First-principles data

One Ne atom in porous organosilicate glass (SiCOH) with a CH3:Si ratio of 2:3 (Si27C18O45H54 model) was studied in rev-vdW-DF2 on r2SCAN+rVV10 geometries (remark: not checked against measurements; the glass is a bond-switching model), where its ΔE_sol (free gas → lowest-energy site, negative if exothermic, median over 5 cells) equals -0.08 eV.
Within PBE0-D3(BJ) on r2SCAN+rVV10 geometries, one H2 molecule in Si2N2O glass (remark: not checked against measurements; a learned potential made the glass) is found to have a ΔE_sol (free gas → lowest-energy site, negative if exothermic, median over 5 cells) of -0.12 eV.
Within PBE0-D3(BJ) on r2SCAN+rVV10 geometries, one Ar atom in amorphous SiO2 of low density (remark: not checked against measurements; the glass is a bond-switching model) is found to have a ΔE_sol (free gas → lowest-energy site, negative if exothermic, median over 5 cells) of -0.22 eV.
One CO2 molecule in Si36N22C28H54 model of a-SiCN:H at 39 at% H was studied in rev-vdW-DF2 on r2SCAN+rVV10 geometries (remark: not checked against measurements; the glass is a bond-switching model; for the intact gas, which may also react with the glass), where its ΔE_sol (free gas → lowest-energy site, negative if exothermic, median over 5 cells) equals -0.41 eV.
One Cl2 molecule in methyl-terminated OSG (SiCOH) with Me/Si ≈ 0.33 (Si30C10O55H30 cell) was studied in r2SCAN on r2SCAN+rVV10 geometries (remark: not checked against measurements; the glass is a bond-switching model), where its ΔE_sol (free gas → lowest-energy site, negative if exothermic, median over 5 cells) equals -0.17 eV.
Within r2SCAN on r2SCAN+rVV10 geometries, one Ar atom in fluorine-doped silicate glass (SiOF) with 7 at% F (Si36F8O68 supercell) (remark: not checked against measurements; the glass is a bond-switching model) is found to have a ΔE_sol (free gas → lowest-energy site, negative if exothermic, median over 5 cells) of -0.08 eV.
One He atom in amorphous sp²-bonded BN was studied in PBE0-D3(BJ) on r2SCAN+rVV10 geometries (remark: not checked against measurements; the glass is a bond-switching model), where its ΔE_sol (free gas → lowest-energy site, negative if exothermic, median over 5 cells) equals -0.05 eV.
One H2 molecule in GeS2 glass was studied in PBE0-D3(BJ) on r2SCAN+rVV10 geometries (remark: not checked against measurements; a learned potential made the glass), where its ΔE_sol (free gas → lowest-energy site, negative if exothermic, median over 5 cells) equals -0.14 eV.
One Ne atom in amorphous SiO2 with one OH group per six Si atoms (Si36O75H6 model) was studied in r2SCAN on r2SCAN+rVV10 geometries (remark: not checked against measurements; the glass is a bond-switching model), where its ΔE_sol (free gas → lowest-energy site, negative if exothermic, median over 5 cells) equals -0.07 eV.
Within rev-vdW-DF2 on r2SCAN+rVV10 geometries, one CH4 molecule in amorphous SiOCN with 11% H (modelled as Si40O40N18C10H14) (remark: not checked against measurements; the glass is a bond-switching model) is found to have a ΔE_sol (free gas → lowest-energy site, negative if exothermic, median over 5 cells) of -0.37 eV.
One Kr atom in Si3N4 glass was studied in r2SCAN+rVV10 (remark: not checked against measurements; a learned potential made the glass), where its ΔE_sol (free gas → lowest-energy site, negative if exothermic, median over 5 cells) equals 1.86 eV and its dissolution energy at the most favorable site including zero-point energy (referenced to the free gas, negative for binding, median across 5 cells) equals 1.89 eV.
One H2 molecule in phosphosilicate glass (PSG) with P:Si = 1:8 (Si32P4O74 model) was studied in r2SCAN on r2SCAN+rVV10 geometries (remark: not checked against measurements; the glass is a bond-switching model), where its ΔE_sol (free gas → lowest-energy site, negative if exothermic, median over 5 cells) equals -0.04 eV.